First-principles data

crystal, space group, case, functional, remark, result
tetragonal CrPt₅, P4/mmm, "(110) surface plane, film thickness 7.7 Å", GGA-PBEsol, doubtful, work function 5.43 eV
rhombohedral TlCrC₂O₆, R-3, "neutral Cr self-interstitial, supercell of 30 atoms", GGA-PBEsol, doubtful: the cell isn't fully relaxed, net magnetic moment of the simulation cell (spin only) 15 μB; maximum local spin moment 3.494 μB
tetragonal PdAgZn₂, P4/mmm, "(110) surface plane, film thickness 4.0 Å", HSE, -, computed electronic band gap 0.00 eV
tetragonal Fe₃PtNi₃, I4mm, "(100) surface plane, film thickness 5.1 Å", r²SCAN, "doubtful: the cells may differ in a second way, such as a distortion that only some of them made, so their differences needn't come from the stated change", work function 4.43 eV